amorphous InGaZnO4 (cooled at 3 K/ps), O atom (bonded to 1 In, 1 Ga and 2 Zn; 3.02 Å from the defect) at interstitial H (charge -1; as H on metal; nearest metals Zn at 1.6 Å, Ga at 2.0 Å, Zn at 2.2 Å, Zn at 2.8 Å and Ga at 2.9 Å) by DFT (r2SCAN) (remark: such values missed their lab check; a learned potential made the glass; usually not the lowest form at this charge) -> ¹⁷O quadrupolar coupling constant C_Q 1.64 MHz, EFG asymmetry parameter η 0.84